First-principles data

We ran r2SCAN ΔSCF on a Ga atom (with a share of the trapped electrons; neighbours O at 1.89, 1.90, 1.95 and 2.19 Å; nearest metal Zn at 2.60 Å; 3.64 Å from the defect) at an O vacancy holding one H (charge -1; as H on metal; the missing O was bonded to 2 In and 2 Zn; nearest metals Zn at 1.8 Å, In at 2.1 Å, Zn at 2.1 Å, In at 2.4 Å and Ga at 3.3 Å) in amorphous InGaZnO4 (cooled at 270 K/ps) (remark: not checked against measurements; a learned potential made the glass; it may ionize in a larger cell; metals trap two of the electrons, and in HSE06 such forms are almost never as stable as charge +1; without the cell's charged background, about 0.2 eV higher per unit of positive charge) and found that its core-level Ga 2p binding-energy shift (relative to its element's mean in the defect-free film) is -0.67 eV. We ran HSE06 ΔSCF on r2SCAN geometries on a vanadium dopant on a gallium site in monoclinic Ga$_2$O$_3$ (charge +2, on the Ga site with 4 O at 1.84 to 1.87 Å, atom: Ga with 4 O at 1.82 to 1.93 Å, 3.1 Å from the defect) (remark: such values missed their lab check, which had only other elements) and found that its core-level Ga 2p binding-energy shift (relative to the same site in the perfect crystal) is 0.96 eV and its core-level Ga 2p binding-energy shift (relative to the mean over Ga's sites in the perfect crystal) is 1.01 eV. We ran r2SCAN ΔSCF on a vacancy of Ga next to interstitial H in zinc-blende GaAs [F-43m] (charge -2, atom: Ga with 4 As at 2.41 to 2.49 Å, 3.9 Å from the defect) (remark: such values missed their lab check, which had only other elements; one k-point can split like atoms by about 0.3 eV) and found that its core-level Ga 2p binding-energy shift (relative to the perfect crystal) is -0.63 eV, its initial-state part of the Ga 2p shift (relative to the perfect crystal) is -0.62 eV and its final-state (screening) part of the Ga 2p shift (relative to the perfect crystal) is -0.01 eV. We ran r2SCAN ΔSCF on a Ga atom (neighbours O at 1.85, 1.89, 1.92, 2.06 and 2.30 Å; nearest metal Zn at 3.05 Å; 2.83 Å from the defect) at interstitial H (charge +1; as a hydroxyl; nearest metals Zn at 2.5 Å, In at 2.7 Å, Ga at 2.8 Å, Ga at 3.0 Å and In at 3.1 Å) in amorphous phase of In-Ga-Zn-O with 3:1:2 cation stoichiometry (remark: not checked against measurements; a learned potential made the glass; the structure isn't a minimum in HSE06; without the cell's charged background, about 0.2 eV higher per unit of positive charge) and found that its core-level Ga 2p binding-energy shift (relative to its element's mean in the defect-free film) is 0.56 eV. We ran PBEsol ΔSCF on HSE06 geometries on a Ga atom (bonded to 4 N at 1.89 to 2.33 Å and 1 H at 1.94 Å; bonded to the added H; 1.7 Å into the Al0.25Ga0.75N from the interface at the N face (000-1) of GaN) at interstitial H (charge +1; 0.2 Å into the GaN from the interface at the N face (000-1) of GaN) in a stack of Al$_{0.25}$Ga$_{0.75}$N grown pseudomorphically on GaN(0001) (remark: atoms' shifts narrowly missed their lab check; one small model of the interface; the alloy is an ordered stand-in) and found that its core-level Ga 2p binding-energy shift (relative to the same atom without the defect) is 1.05 eV, its initial-state part of the Ga 2p shift (relative to the same atom without the defect) is 1.18 eV and its final-state (screening) part of the Ga 2p shift (relative to the same atom without the defect) is -0.13 eV. We ran r2SCAN ΔSCF on a Ga atom (with a share of the trapped electrons; neighbours O at 1.85, 1.89 and 1.92 Å; nearest metal Ga at 2.51 Å; 1.54 Å from the defect) at an O vacancy (charge 0; the missing O was bonded to 1 In and 2 Ga; nearest metals Ga at 1.5 Å, Ga at 1.6 Å, In at 2.7 Å, Zn at 3.3 Å and In at 3.5 Å) in amorphous In-Ga-Zn oxide (In:Ga:Zn = 1:3:2) (remark: not checked against measurements; a learned potential made the glass) and found that its core-level Ga 2p binding-energy shift (relative to its element's mean in the defect-free film) is -0.30 eV. When a Ga atom (bonded to 3 N at 1.87 to 1.88 Å; 2.4 Å from the defect's centre; 5.7 Å into the GaN from the interface at the Ga face (0001) of GaN) (the lower in binding energy of 2 such) at an N vacancy (charge +3; 5.9 Å into the GaN from the interface at the N face (000-1) of GaN) in a stack of SiO$_2$/GaN system (polar GaN orientations) is calculated with HSE06 ΔSCF (remark: atoms' shifts narrowly missed their lab check; one small model of the interface; not converged with the cell's size), the core-level Ga 2p binding-energy shift (relative to the same atom without the defect) is 1.84 eV. When a Ga atom (neighbours O at 1.83, 1.85, 1.88 and 2.03 Å; nearest metal Ga at 3.01 Å; 2.77 Å from the defect) at an O vacancy (charge +2; the missing O was bonded to 3 Ga and 1 Zn; nearest metals Ga at 2.1 Å, Ga at 2.3 Å, Ga at 2.8 Å, Zn at 2.9 Å and Ga at 3.1 Å) in amorphous gallium-zinc oxide (5:1 Ga:Zn) is calculated with LAK ΔSCF on r2SCAN geometries (remark: not checked against measurements; a learned potential made the glass; includes a lasting rearrangement of the glass; without the cell's charged background, about 0.2 eV higher per unit of positive charge), the core-level Ga 2p binding-energy shift (relative to its element's mean in the defect-free film) is 0.91 eV. We ran r2SCAN ΔSCF on a silicon dopant on a gallium site in GaN (charge +1, atom: Ga with 4 N at 1.94 to 2.01 Å, 3.2 Å from the defect) (remark: such values missed their lab check, which had only other elements) and found that its core-level Ga 2p binding-energy shift (relative to the perfect crystal) is 0.53 eV, its initial-state part of the Ga 2p shift (relative to the perfect crystal) is 0.52 eV and its final-state (screening) part of the Ga 2p shift (relative to the perfect crystal) is 0.01 eV.